Simulation summary

Calculations on phosphorus incorporated on the tellurium sublattice in Bi$_3$SbTe$_6$ (R$\bar{3}$m) (ordered alloy, Wyckoff 6c, site NN: 3 Bi, d$_{avg}$ = 3.07 Å) with r2SCAN+rVV10 with HSE06 band edges (remark: this method missed its lab check) yield a most positive stable charge state of 0.00 e and a minimum stable charge state of -1 e.